Task: estimate the SevenNet-0 (machine-learned potential) result for tetragonal HfZrIr2Co2In2 [P-4m2] ((001) biaxial strain, ε∥ = -2.4%, ε⊥ = 0).
Answer: E_strain 22.18 meV/atom and average of the two in-plane principal stresses (tension taken as positive) -9.505 GPa